First-principles data

When Ca4Pd4ZnCd (space group No. 12) is calculated with PBEsol, the E_f is -0.65 eV/atom.
We ran LDA on MoNiGe (space group No. 74) (remark: doubtful: it includes the strain energy of another functional's geometry) and found that its E_f is -0.16 eV/atom.
When Ni5GeSi (space group No. 123) is calculated with HSE06, the E_f is -0.36 eV/atom.
We ran r²SCAN on Mg2Hg2Te3Se (space group No. 42) and found that its E_f is -0.67 eV/atom.
When La2S3 (phase not stated) is measured, the formation enthalpy is -289 kcal/mol (298 K). When La2S3 (space group No. 12) is calculated with PBEsol, the E_f is -2.09 eV/atom.
We ran LDA on CaGa4O7 (space group No. 15) (remark: doubtful: it includes the strain energy of another functional's geometry) and found that its E_f is -2.31 eV/atom.
When Ge2PtSe2S4 (space group No. 8) is calculated with rVV10, the E_f is -0.33 eV/atom.
We ran HSE06 on InBiO4 (space group No. 63) and found that its E_f is -0.89 eV/atom.
We ran RPA@r2SCAN on MgZn2O3 (space group No. 44) and found that its E_f is -2.13 eV/atom.
When NbRh3Al2 (space group No. 123) is calculated with LAK (remark: doubtful: it includes the strain energy of another functional's geometry), the E_f is -0.91 eV/atom.
We ran RPA@r2SCAN on ZrSSe (space group No. 11) and found that its E_f is -1.65 eV/atom.
When SbTaO4 (space group No. 36) is calculated with SevenNet-0+D3(BJ) (machine-learned potential), the E_f is -2.27 eV/atom.